We ran DFT-r2SCAN on Co2In2Si3 in P-3m1, trigonal and found that its volume is 16.1 Å³ per atom.
When Sr2YMn2FeO9 in P-3c1, trigonal is calculated with DFT-HSE06, the volume is 11.0 Å³ per atom.
We ran r²SCAN+rVV10 on Y2ScNi2Bi5 in P-4m2, tetragonal and found that its volume is 24.6 Å³ per atom.
When Mo2SiO6 in P42/mnm, tetragonal is calculated with DFT-r2SCAN, the volume is 9.9 Å³ per atom.